According to DFT-PBEsol, HfZrTi2O8 [I-4m2] has a mass density of 5.665 g/cc, a mean nearest-neighbor separation of 1.844 Å, a lattice parameter along the a axis of 6.756 Å, a c-axis lattice parameter of 6.338 Å and a mean bond length between the Ti site and its 4 nearest neighbours of 1.793 Å. At the DFT-PBE level, ordered Mg₀.₂₅Zn₀.₇₅O [Pmm2] (+1.5% (001) biaxial strain) (remark: doubtful) shows a static εr of 9.3. At the DFT-PBEsol level, MnMoP2 [P-6m2] (at 3 GPa) shows a lattice parameter along the a axis of 3.182 Å, a c-axis lattice parameter of 11.75 Å, a mass density of 6.858 g/cc, a mean nearest-neighbor separation of 2.316 Å and a mean bond length between the P site and its 6 nearest neighbours of 2.354 Å. According to DFT (r2SCAN), HfWO5 [Pmn21] (remark: doubtful: it includes the strain energy of another functional's geometry) has a heat of formation of -2.84 eV per atom. According to DFT (r2SCAN), BiCo₂NO₆ [Cmcm] has a maximum spin magnetic moment on a single atom of 2.630 μB. According to WC, IrAl2 [Fm-3m] has a heat of formation of -0.69 eV per atom. According to optB88-vdW, ZrNb5N6 [Cmmm] (at 6 GPa) has a near-Fermi-level density of states (DOS, window half-width ≈ 0.4 eV) of 0.440 states/eV per atom. According to r2SCAN+D3(BJ), SnMgO₂ (tin magnesium oxide) [P4mm] (at 8 gigapascals) has a calculated bandgap energy of 0.71 eV.